With rev-vdW-DF2, we obtain for the surface reaction NH2(ads) + O(ads) → NH(ads) + OH(ads) on Ni/Si-terminated NiSi(111) (remark: not checked against measurements) a reaction energy with each species adsorbed separately of 0.30 eV. With ωB97M-V//ωB97X-D3(BJ), we obtain for the gas-phase dissociative ionization e⁻ + NiI(NH2) → NiI⁺ + NH2 + 2 e⁻ (remark: not checked against measurements; a ground state's spin is unsure) a thermochemical threshold at 0 K of 11.38 eV. With HSE06 hybrid DFT, we obtain for Ga-site Mg in β-gallium sesquioxide (C2/m) (4i Wyckoff site, 6 O neighbours, mean distance 2.00 Å) (remark: a lower state may be missing; a further charge may be stable; not checked against measurements) a q_min (lowest stable charge state) of -1 e. With HSE06 (partly with r2SCAN force constants) + T-matrix and Boltzmann transport, we obtain for Zr on B's site in cubic BAs (F-43m) (charge +1, Zr relaxed off the site, no free-carrier scattering, 1e20 defects/cm³) (remark: the same calculation in r2SCAN missed its lab check on dopants that give free carriers; from a small supercell, whose images affect the defect strongly) a ⟨τph-def⁻¹⟩ at 1.5 THz (IFC perturbation only) of 0.71 ns⁻¹, a ⟨τph-def⁻¹⟩ at 2 THz (IFC perturbation only) of 2.5 ns⁻¹, a ⟨τph-def⁻¹⟩ at 3 THz (IFC perturbation only) of 20 ns⁻¹, a ⟨τph-def⁻¹⟩ at 4 THz (IFC perturbation only) of 160 ns⁻¹, a ⟨τph-def⁻¹⟩ at 6 THz (IFC perturbation only) of 93 ns⁻¹ and a ⟨τph-def⁻¹⟩ at 8 THz (IFC perturbation only) of 89 ns⁻¹. With LAK on r2SCAN geometries, we obtain for a Ga atom (neighbours O at 1.83, 1.92 and 1.92 Å; H at 1.53 Å; nearest metal Ga at 2.73 Å; 1.53 Å from the defect) at interstitial H (charge -1; as H on metal; nearest metals Ga at 1.5 Å, Ga at 2.5 Å, Zn at 2.8 Å, Ga at 3.3 Å and Ga at 3.4 Å) in amorphous InGaZnO4 of low density (5.53 g/cm³) (remark: such values missed their lab check; a learned potential made the glass; usually not the lowest form at this charge; includes a lasting rearrangement of the glass) a ⁷¹Ga QCC (C_Q) of 29.5 MHz and a η (EFG) of 0.86. Calculations on Hf-site C in hafnium zirconate (P-1) (ordered alloy) with r2SCAN with HSE06 band edges (remark: a charge may not be stable; such peaks were too low in GaN) yield an Eem (radiative h⁺ capture, initial charge -1) of 2.32 eV. Calculations on C at an interstitial site in α-aluminum(III) oxide (R-3c) (charge +3, spin 1/2, about C1 symmetry, nucleus: O with 4 Al at 1.86 to 1.98 Å, 2.44 Å from the atom with the most spin) with PBEsol on HSE06 geometries (remark: a lower, rearranged state exists) yield a ¹⁷O hyperfine coupling (Axx + Ayy + Azz)/3 of -13.4 MHz, a ¹⁷O dipolar hyperfine coupling T (A∥ = a_iso + 2T) of -7.28 MHz, a ¹⁷O quadrupolar coupling constant CQ of 2.40 MHz and a net unpaired spin inside the atomic Voronoi polyhedron of 0.044 electrons. With harmonic transition-state theory on r2SCAN+rVV10//rev-vdW-DF2, we obtain for the Sc(CH3)Cl2* fragmentation step giving ScCl2* + CH3* on an Al3Sc(111) slab with an Al/Sc mixed termination (remark: the same calculation in rev-vdW-DF2 missed its lab check on barriers) a log10 of the rate constant of the forward reaction in s⁻¹ at 200 °C of 6.6, a log10 of the rate constant of the forward reaction in s⁻¹ at 300 °C of 7.7, a log10 of the rate constant of the forward reaction in s⁻¹ at 400 °C of 8.5 and a log₁₀(k_−1/s⁻¹), reverse step, per site with θ = 1 for each reacting adsorbate, T = 300 °C of 8.6. With DFT-LDA, we obtain for Sr-doped antipolar orthorhombic Pbca HfO2 with 3.12% Sr on the cation sites and 1.56% charge-compensating O vacancies on the O sites (Hf31SrO63 SQS supercell, one configuration, matched to the polar phase's (111) plane at 0% biaxial strain, own lowest-energy orientation) (remark: not checked against measurements) a calculated Eg (counting any defect levels) of 3.94 eV. Calculations on the gas-phase reaction SeCl2 + H2O → SeCl(OH) + HCl with PBE0-D3(BJ) yield an imaginary frequency of the transition state (absolute value) of 263 cm⁻¹, an O-H distance of the breaking bond at the TS of 1.114 angstrom, a Se-Cl distance of the breaking bond at the TS of 2.652 angstrom, a r‡(Cl···H), forming of 1.663 angstrom and a r‡(Se···O), forming of 1.923 angstrom. Calculations on the fragmentation of gaseous Al(OSiH3) into Al⁻ and SiH3O upon electron attachment with r2SCAN-D4//ωB97X-D3(BJ) (remark: not checked against measurements) yield a thermochemical threshold at 0 K of 5.10 eV. Calculations on the O atom (of those within 4 Å) whose 1s level changes most at an O vacancy (charge 0) in amorphous In-Ga-Zn oxide (In:Ga:Zn = 4:1:1) with HSE06 ΔSCF on r2SCAN geometries (remark: not checked against measurements; a learned potential made the glass; some sites may ionize in a larger cell; some sites aren't minima in HSE06; some sites include a lasting rearrangement of the glass) yield a mean O 1s core-level binding-energy shift over 12 sites (relative to the O mean in the defect-free film) of 0.09 eV, an O 1s core-level binding energy shift relative to the O average in the defect-free film (minimum over 12 sites) of -0.84 eV, a highest of 12 site-resolved oxygen 1s binding-energy shifts, with the oxygen mean in the defect-free film taken as zero of 0.83 eV and a 1σ scatter in ΔEB(O 1s) over 12 sites of 0.42 eV.